Calculated properties

formula, system, method, remark, shortest Ta–Ru interatomic distance involving the solute [Å], shortest Ta–Ni interatomic distance involving the solute [Å], shortest Ta–Al interatomic distance involving the solute [Å], Bader charge of the Ta solute [e], V_Vor(Ta solute) [Å³]
Ta substituting for Al at the coincidence interface of NiAl(110) with Ru(0001), "most stable site, one solute atom per 0.93 nm², matched at 8:15 surface cells, rotated by 30°, Ru strained by -0.2% and -2.2%", DFT (r2SCAN), "an idealized interface, with no sites tried inside the Ru", 2.40, 2.51, 2.83, 1.23, 13.2